When an In atom (bonded to 5 O; 3.95 Å from the defect) at an O vacancy (charge 0; the missing O was bonded to 1 In, 1 Ga and 1 Zn; nearest metals In at 1.7 Å, Ga at 1.7 Å, Zn at 2.4 Å, Ga at 3.0 Å and Zn at 3.7 Å) in reduced-density amorphous InGaZnO4 (ρ = 4.75 g cm⁻³) is calculated with LAK on r2SCAN geometries (remark: such values missed their lab check, which had only other elements; a learned potential made the glass), the ¹¹⁵In NQCC (C_Q) is 347 MHz.

We ran r2SCAN meta-GGA on an In atom (bonded to 5 O; 3.38 Å from the defect) at interstitial H (charge -1; as a hydroxyl; nearest metals In at 2.4 Å, In at 2.6 Å, Zn at 2.6 Å, In at 2.6 Å and In at 3.3 Å) in amorphous In-Ga-Zn oxide (In:Ga:Zn = 2:1:1) (remark: such values missed their lab check, which had only other elements; a learned potential made the glass; it may ionize in a larger cell; metals trap two of the electrons, and in HSE06 such forms are almost never as stable as charge +1) and found that its ¹¹⁵In NQCC (C_Q) is 198 MHz and its quadrupole asymmetry parameter η is 0.13.

We ran LAK on r2SCAN geometries on an In atom (neighbours O at 2.08, 2.08, 2.10, 2.12 and 2.19 Å; nearest metal Ga at 3.01 Å; 2.25 Å from the defect) at an O vacancy (charge +2; the missing O was bonded to 3 In and 1 Zn; nearest metals In at 2.3 Å, In at 2.4 Å, In at 2.4 Å, Zn at 2.7 Å and Ga at 3.6 Å) in In-Ga-Zn oxide (amorphous, 4:1:1 metal atomic ratio) (remark: such values missed their lab check, which had only other elements; a learned potential made the glass; includes a lasting rearrangement of the glass) and found that its ¹¹⁵In NQCC (C_Q) is 225 MHz and its quadrupole asymmetry parameter η is 0.53.